DFT results

r2SCAN+rVV10 run on InNbF6 (space group R-3) finished: volume per atom = 17.5 Å³ per atom